* the reaction Al(C2H5)3* → Al(C2H5)2* + C2H5* on Al/Sc-terminated Al3Sc(111): RPBE//rev-vdW-DF2 (remark: this method puts whole depositions too far uphill) ΔE of reaction with adsorbates at infinite separation -0.36 eV
* amorphous mixed oxide of indium, gallium and zinc in the atomic proportions 4:1:1, In atom (neighbours O at 2.06, 2.06, 2.16 and 2.20 Å; H at 2.05 Å; nearest metal Ga at 3.23 Å; 2.05 Å from the defect) at an O vacancy holding two H (charge 0; as two H on metals; the missing O was bonded to 4 In; nearest metals In at 2.2 Å, In at 2.2 Å, In at 2.2 Å, In at 2.3 Å and In at 3.7 Å): r2SCAN ΔSCF (remark: not checked against measurements; a learned potential made the glass; includes a lasting rearrangement of the glass) In 3d XPS binding energy shift vs. the mean over In atoms in the defect-free film 0.07 eV
* missing oxygen atom in amorphous In-Ga-Zn oxide with In, Ga and Zn in the atomic ratio 1:1:4, S5 (156-atom structural model): HSE06 (remark: a learned potential made the glass; not checked against measurements; corrected for the glass's own relaxation) minimax barrier for long-range diffusion starting at the lowest-energy site, charge state +2 1.38 eV
* bond-scission step acac(ad) → CH₃C(O)CHC(CH₂)O(ad) + H(ad) on the Ru(0001) facet, acac: acetylacetonate: r2SCAN+rVV10//rev-vdW-DF2 (remark: the same calculation in rev-vdW-DF2 missed its lab check) Ea from the adsorbed reactant 0.12 eV
* gas-phase reaction Fe(C6H6)(C4H6) → Fe(C4H6) + C6H6, C4H6: butadiene: PBE0-D3(BJ) shortest Fe-C bond length to the leaving ligand in the reactant 2.055 Å, upper end of the range of Fe–C distances to the leaving ligand in the optimized reactant structure 2.081 Å, total Wiberg-Mayer bond index to the leaving ligand 1.82, net Bader charge on the leaving group in the reactant -0.23 e, vertical electronic dissociation energy (unrelaxed fragments) 225 kJ/mol
* Si(110), with one H on each top Si atom versus amorphous SiO2 with 4.1 OH per nm², initial uptake of SnCl4 with no inhibitor, 10 Pa precursor partial pressure: transition-state theory on optB88-vdW//r2SCAN+rVV10 (no better than guessing on published processes) (remark: r2SCAN+rVV10 missed its lab check on sticking probabilities; first steps on ideal surfaces, not a film's selectivity; one patch of a glass that a learned potential made; the limits are for a further step that takes 1 s or no time; the slab has a lower form; this approach missed its lab check on selectivity; uptake on SiO2 may be too low) lower limit of log10 of the uptake rate on H-terminated Si(110) over that on SiO2 (250 °C) -12.6, lower limit of log10 of the uptake rate on H-terminated Si(110) over that on SiO2 (400 °C) -9.6, lower limit of log10 of the uptake rate on H-terminated Si(110) over that on SiO2 (550 °C) -7.8, upper limit of log10 of the uptake rate on H-terminated Si(110) over that on SiO2 (250 °C) -7.9, upper limit of log10 of the uptake rate on H-terminated Si(110) over that on SiO2 (400 °C) -6.0, upper limit of log10 of the uptake rate on H-terminated Si(110) over that on SiO2 (550 °C) -4.8
* Y3Ru (space group Pnma), r2SCAN structure, axes c < a < b: LAK + Boltzmann transport with a constant mean free path (remark: the same calculation in r2SCAN missed its lab check) apparent carrier concentration from the magnitude of the mean Hall coefficient at 295 K 4.48 ×10²² cm⁻³, Hall mobility at 295 K divided by the mean free path in nm 0.383 cm² V⁻¹ s⁻¹
* monoclinic HfO2 (space group P21/c), F on O's site, threefold O site, charge +1, no free-carrier scattering, 1e20 defects/cm³, averaged over directions: HSE06 (partly with r2SCAN force constants) + T-matrix and Boltzmann transport (remark: the same calculation in r2SCAN missed its lab check on dopants that give free carriers; the defect's scattering is probably a little low; the host's anharmonic force constants fit less well than usual) lattice thermal conductivity κL at 300 K including only the force-constant perturbation of the defect 12.6 W/m·K